Compound; Symmetry; System; Theory; Remark; Result
cubic NiSr6Na2; No. 225; -; DFT-r2SCAN; -; V/N 46.9 Å^3/atom
Tl2HgSiTe4; I-42m; -; r2SCAN+rVV10; -; K_0 28 GPa
trigonal VTi4Ge3; No. 162; -; DFT-PBEsol; -; K_0 151 GPa
BiPt2O4; I41/a; neutral Bi vacancy; DFT-r2SCAN; -; change in net magnetic moment per vacancy 0.00 μ_B
tetragonal Ge2SiO6; No. 136; -; DFT-HSE06; -; "calculated minimum direct band gap 4.82 eV; calculated electronic band gap E_g with SOC included 4.82 eV; crystal density 5.68 g/cc; decomposition energy (negative if stable) 74 meV/atom"
orthorhombic GaV4C2; No. 63; compare: mixture; RPBE against the same mixture relaxed again; -; energy above the competing-phase mixture (RPBE) 66 meV/atom
trigonal MnBaTeO6; No. 149; -; DFT-r2SCAN; -; enthalpy of formation -2.03 eV per atom
trigonal AlMn8NbHf2(10-10); No. 156; slab: large; DFT-r2SCAN; -; r²SCAN adsorption energy of S -3.40 eV
monoclinic WCaSr2O6; No. 14; -; r2SCAN+U; -; K_0 127 GPa
GaMn2C MAX phase(10-10); No. 194; -; RPBE; -; E_ad of O using RPBE -0.242 eV
triclinic WNb4In3Bi8O28; No. 1; -; DFT-r2SCAN; -; total magnetic moment per atom 0.00 μB/atom
monoclinic CuBiO2; No. 11; -; rev-vdW-DF2; -; "crystal density 7.71 g/cc; decomposition energy (negative if stable) 15 meV/atom"
Ca2Pd2In; C2/c; -; DFT-r2SCAN; -; "modulus of rigidity 26 GPa; Young's modulus of elasticity 68 GPa"
Zn16Ga8PO16N7; Pm; gap: own, wavelength: 589, thickness: 500; r2SCAN with independent particles and B3LYP's gap, at 589 nm; -; "refractive index n at 589 nm (below the direct band gap) 2.21; double refraction at 589 nm (if that is longer than the direct-gap wavelength) 0.046"
cubic FeMn2Si; No. 216; -; DFT-r2SCAN; -; lowest antisite pair formation energy 0.01 eV
trigonal BiSiTe3; No. 162; -; G0W0 from r2SCAN (with r2SCAN's spin-orbit coupling added); -; "calculated lowest direct energy gap at the G0W0 level including spin–orbit interaction 0.62 eV; calculated energy difference between the lowest direct and fundamental quasiparticle gaps (G₀W₀ including spin–orbit coupling) 0.00 eV"
trigonal Ni2Fe7(01-13); No. 164; -; DFT-r2SCAN; -; r²SCAN adsorption energy of O -1.138 eV
orthorhombic Ni4Hf3Ge2Si2; No. 71; -; DFT-r2SCAN; -; "crystal density 10.26 g/cc; decomposition energy (negative if stable) 54 meV/atom; cohesive energy of the solid 5.73 eV per atom; density of states at the Fermi energy 0.35 per eV per atom"
tetragonal Hg8Mg7GeSi16As32; No. 82; -; r2SCANh; -; enthalpy of formation -0.21 eV per atom
tetragonal Sc2SrBa2O6; No. 139; neutral vacancy on the oxygen sublattice, oxygen-rich environment; DFT-r2SCAN; -; ΔE_f 6.54 eV
Ag16Ga8Al8OSe31; P1; -; DFT-r2SCAN; -; total magnetic moment per atom 0.00 μB/atom
orthorhombic TiTm2O5; No. 62; -; G0W0 with the Bethe-Salpeter equation (from r2SCAN); "estimated for the indirect exciton, with the direct one at 4.95 eV; 4f levels left out"; calculated G0W0+BSE optical gap 4.82 eV
tetragonal GaZn2CuS4; No. 121; -; an optimally tuned hybrid with spin-orbit coupling; -; calculated band gap E_g 3.15 eV
triclinic FeZn3Hg8Se12; No. 1; -; r2SCAN+rVV10; -; K_0 57 GPa
orthorhombic Zn3HgTe4; No. 31; -; DFT-HSE06; -; calculated band gap E_g 1.58 eV
triclinic Ti7GeO16(001); No. 1; -; DFT-r2SCAN; -; specific surface energy 1.13 J m-2
LiPmSb2; P4/nmm; -; r2SCAN+rVV10; -; "crystal density 6.54 g/cc; decomposition energy (negative if stable) -22 meV/atom; density of states at the Fermi energy 0.24 per eV per atom"
tetragonal AgBSe2; No. 122; substitutional arsenic on the selenium site; r2SCAN, against HSE06's band edges; -; "acceptor ionization energy 0.94 eV; deepest defect energy level (above the VBM or below the CBM, whichever is closer) 0.94 eV"
monoclinic AlIn3Sr3; No. 12; -; r2SCAN+rVV10; -; enthalpy of formation -0.50 eV per atom
orthorhombic MnNa2As2; No. 72; -; DFT-r2SCAN; -; "highest magnetic moment on any atom 3.31 μ_B; magnetization 0.29 T; spin polarization ratio at the Fermi energy (absolute value) 100 %; E(lowest non-FM order) − E(FM) 27 meV per magnetic atom"
cubic PtBa2Te; No. 225; -; DD-r2SCANH with spin-orbit coupling; -; bandgap difference (lowest direct − fundamental, DD-r2SCANH) 0.00 eV
Sc4TaN5; Immm; (010) surface; r2SCAN+rVV10; -; work function Φ 2.21 eV